First-principles data

Compound  Symmetry  Theory  Remark  Orientationally averaged effective hole mass (harmonic average) [m_e]
monoclinic Cs2Rb4OTe2  C2/m  r2SCAN meta-GGA  doubtful  4.700
orthorhombic Be2SiCN4  I2_12_12_1  mBJ  -  1.436
rhombohedral CsRbHCl  R3m  LDA (VWN)  doubtful  5.416
monoclinic CdZrGeO5  C2/c  r2SCAN meta-GGA  -  2.723